[r2SCAN+D3(BJ)] C5H11NO2 (P21/c), at 2 GPa (remark: doubtful): direction-averaged hole mass mh (harmonic mean) = 3.622 m_e
[HSE06 hybrid DFT] orthorhombic W3In2O12, +3% (001) biaxial strain: longest O bond length in the first coordination shell = 1.773 Å, (001) out-of-plane strain = -2.788 %
[HSE06 hybrid DFT] Cu9FeTi2 (P4/mmm, No. 123), at the lattice parameters of Ti2FeNi9: calculated VBM–CBM gap = 0.00 eV
[HSE06 hybrid DFT] Al6CuNiPt2 (Amm2, No. 38) (remark: doubtful: it includes the strain energy of another functional's geometry): E_form = -0.68 eV atom⁻¹
[r2SCAN meta-GGA] GaAl5P4As2 (Cm), -2% biaxial strain in the (001) plane: cell parameter a = 14.23 Å, b = 3.830 Å, unit-cell parameter c = 9.458 Å, crystallographic density Dx = 3.199 g/cm³, mean nearest-neighbor separation = 2.362 Å, shortest P nearest-neighbour distance = 2.342 Å
[TPSS] KCN (R3m), at 10 GPa: electron effective mass = 0.74 m_e
[RPA@r2SCAN] Hf2S2SeTe (Pm, No. 6), Pm ordered phase, 40% dissimilar pairs (remark: doubtful: a label or description may not fit the structure that was computed): energy measured from that of the Pm ordering with an unlike-pair fraction of 60% = -7.618 meV/atom
[PET-OMat-S (machine-learned potential)] ZnHgSe2 (P63mc, No. 186): elastic constant C44 = 17.43 GPa, VRH Poisson's ratio = 0.323, aggregate compressional wave velocity VP = 3.334 km s⁻¹, transverse sound velocity vt of the polycrystalline aggregate = 1.706 km s⁻¹, Debye temperature from elastic wave velocities = 189.4 K